Simulation summary

Gd on the Hf sublattice paired with a missing O atom at the 180° ferroelectric domain wall on (010) in polar orthorhombic (Pca2₁) HfO2, no sign change of the tetragonal X_2⁻ mode, polar layers in register, net charge +1, defect at fractional positions (0, 0, 0) and (0.25, -0.25, -0.25) of the nonpolar parent, O site with CN = 3, wall area 53 Å² per defect, wall migration by the shift-inside path (O stays in its cation tetrahedron) by PBEsol on r²SCAN+rVV10 geometries (remark: not checked against measurements) -> domain-wall propagation barrier in the absence of the defect, at equal wall area 0.234 eV
Si substituting for Al at the 180° domain wall on (10-10) in wurtzite AlN, zigzag IDB* kept flat while moving past a defect of charge +1, one per 92 Å² of wall, crystal biaxially strained by -2% in the basal plane by LDA on r²SCAN+rVV10 geometries (remark: not checked against measurements) -> domain-wall propagation barrier in the absence of the defect, at equal wall area 3.702 eV
La in place of Hf paired with a vacancy of O at the 180° domain wall on (010) in polar orthorhombic (Pca21) HfO2, with the tetragonal pattern reversed and the polar layers in register, which is locally Pbca, charge +1, defect at (0, 0, 0) and (-0.25, -0.25, 0.25) of the non-polar parent's cell, 3-fold O site, one defect per 53 Å² of wall, wall moving with oxygen crossing the cation plane by r²SCAN on r²SCAN+rVV10 geometries (remark: not checked against measurements) -> domain-wall propagation barrier in the absence of the defect, at equal wall area 0.856 eV
Y in place of Zr paired with a vacancy of O at the 180° domain wall on (100) in polar orthorhombic (Pca21) ZrO2, with the tetragonal pattern reversed and the polar layers in register, charge +1, defect at (0, 0, 0) and (0.25, -0.25, -0.25) of the non-polar parent's cell, 3-fold O site, one defect per 51 Å² of wall, wall moving with oxygen crossing the cation plane by LDA on r²SCAN+rVV10 geometries (remark: not checked against measurements) -> domain-wall propagation barrier in the absence of the defect, at equal wall area 0.103 eV